Calculated properties

- monoclinic zirconia, substitutional Al impurity at the Zr site paired with a substitutional Cl impurity at the O site, charge -1, spin 1/2, on the O site with 3 Zr at a mean 2.09 Å, about C1 symmetry, nucleus: Zr with 7 O at 2.07 to 2.27 Å, 3.19 Å from the atom with the most spin: r2SCAN on HSE06 geometries (remark: hardly checked against measurements for such a metal; the orbital term is left out, and may be large; the isotropic part lacks core polarization; in a test radical the isotropic part was over 25% off the all-electron value) axial hyperfine parameter b of ⁹¹Zr (defined by A∥ = a + 2b) -6.43 MHz